First-principles data

| Crystal | Symmetry | System | Functional | Result |
|---|---|---|---|---|
| Nb2O8ZnZr | P2 | titanium at the niobium position (Ti_Nb), Wyckoff site 1c, atomic coordinates 0.5, 0.52, 0 | r2SCAN with HSE06 band edges | zero phonon line (electron capture at charge 0) 3.87 eV; relaxation energy (electron capture at charge 0) 0.95 eV; mean phonon energy (electron capture at charge 0) 60 meV; lower bound on the Huang Rhys factor (electron capture at charge 0) 15.7; classical barrier to nonradiative capture (electron capture at charge 0) 2.25 eV; emission peak if radiative (electron capture at charge 0) 2.92 eV |
| K2MnP2S6 | P21/c | (010) surface, ending in K over S, from the bulk band edges | r2SCAN+rVV10 | ionization potential 4.5 eV |
| CdPSb | C2 | carbon at the phosphorus position (C_P), at the chemical potential limit most favorable to the defect | r2SCAN+rVV10 with HSE06 band edges | formation energy with Fermi level at valence band top (charge 0) 3.14 eV; formation energy with Fermi level at valence band top (charge -1) 3.15 eV |
| CdSiAsP | I212121 | Li on Cd's site | HSE06 | transition level above valence band (+1/0) 0.01 eV; transition level below conduction band (+1/0) 1.84 eV; transition level above valence band (0/-1) 0.03 eV; transition level below conduction band (0/-1) 1.82 eV |